formula & symmetry & functional & remark & energy of mixing from TlCuS and TlAgS in the P4/nmm structure [meV/atom] \\
\hline
Tl4Cu3AgS4 & I-42m & rVV10 & doubtful: the cell and its end members may not have kept one structure & 17.20 \\
Tl4CuAg3S4 & I-42m & SCAN+rVV10 & doubtful: it includes the strain energy of another functional's geometry & 16.61 \\